Computed values

We ran a collision-limit estimate on r²SCAN-D4//PBE0-D3(BJ) on the gas-phase reaction Si(allyl)Cl3 → SiCl3 + allyl (remark: not checked against measurements) and found that its log10 of an upper bound on the high-pressure rate constant in s⁻¹ at 200 °C is -12.3, its log10 of an upper bound on the high-pressure rate constant in s⁻¹ at 300 °C is -6.8 and its log10 of an upper bound on the high-pressure rate constant in s⁻¹ at 400 °C is -3.0. When the gas-phase reaction [ZnH(NEtMe)]2 → 2 ZnH(NEtMe) is calculated with a collision-limit estimate on PBE0-D3(BJ) (remark: not checked against measurements), the log10 of an upper bound on the high-pressure rate constant in s⁻¹ at 200 °C is 4.8, the log10 of an upper bound on the high-pressure rate constant in s⁻¹ at 300 °C is 7.4 and the log10 of an upper bound on the high-pressure rate constant in s⁻¹ at 400 °C is 9.2.